* the reaction MoCp2Cl2* → Mo(cyclo[CCHCHCHCH])CpCl2* + H* on Mo(110) precovered with 9.1 NH per nm², 1.75 nm² cell: harmonic transition-state theory on rev-vdW-DF2 (remark: this method missed its lab check on clean surfaces' barriers; the layer has a lower arrangement that the search missed; the layer rearranges into a higher form than its reference, and a lower one may exist; the barrier may be too low, as DFT didn't follow the whole path; any barrier to entering the layer is left out; may be too fast, as any rise to the separated fragments isn't counted) log₁₀ of the reaction probability per gas-surface collision at 300 °C, without blocking by the layer 0.0